SrSn₃O₂F₁₀ (space group No. 12); r2SCAN with independent particles and HSE06's gap, at long wavelengths; long-wavelength birefringence in the independent-particle approximation: 0.040; zero-frequency IPA refractive index n(0): 1.53
orthorhombic calcium hafnate (space group No. 62); r2SCAN with independent particles and HSE06's gap, at long wavelengths; long-wavelength birefringence in the independent-particle approximation: 0.015; zero-frequency IPA refractive index n(0): 1.95
Al8SiO14 (space group Pmc21); r2SCAN with independent particles and HSE06's gap, at long wavelengths; long-wavelength birefringence in the independent-particle approximation: 0.006; zero-frequency IPA refractive index n(0): 1.60
Cu2HgGeSeS3 (space group Cm); r2SCAN with independent particles and HSE06's gap, at long wavelengths; long-wavelength birefringence in the independent-particle approximation: 0.122; zero-frequency IPA refractive index n(0): 3.05
Y₅W₂O₁₂ (space group No. 12); r2SCAN+U with independent particles and r2SCAN+U's gap, at long wavelengths; long-wavelength birefringence in the independent-particle approximation: 0.409; zero-frequency IPA refractive index n(0): 2.24
Ca3AlSb3 (space group Pnma); r2SCAN+rVV10 with independent particles and HSE06's gap, at long wavelengths; long-wavelength birefringence in the independent-particle approximation: 0.063; zero-frequency IPA refractive index n(0): 3.23
Bi₂Ge₃O₉ (space group No. 176); r2SCAN with independent particles and HSE06's gap, at long wavelengths; long-wavelength birefringence in the independent-particle approximation: 0.025; zero-frequency IPA refractive index n(0): 1.87
MgVO₃ (space group No. 63); r2SCAN+U with independent particles and r2SCAN+U's gap, at long wavelengths; long-wavelength birefringence in the independent-particle approximation: 0.229; zero-frequency IPA refractive index n(0): 1.89
spinel nickel germanate; r2SCAN+U with independent particles and r2SCAN+U's gap, at long wavelengths; long-wavelength birefringence in the independent-particle approximation: 0.007; zero-frequency IPA refractive index n(0): 2.07
Rb₂BaCr₂O₈ (space group No. 166); r2SCAN+U with independent particles and r2SCAN+U's gap, at long wavelengths; long-wavelength birefringence in the independent-particle approximation: 0.015; zero-frequency IPA refractive index n(0): 2.03
ordered Ga₀.₅Al₀.₅N (space group No. 26); r2SCAN with independent particles and HSE06's gap, at long wavelengths; long-wavelength birefringence in the independent-particle approximation: 0.031; zero-frequency IPA refractive index n(0): 2.10
ordered ZnSe₀.₅S₀.₅ (space group No. 115); r2SCAN with independent particles and HSE06's gap, at long wavelengths; long-wavelength birefringence in the independent-particle approximation: 0.003; zero-frequency IPA refractive index n(0): 2.37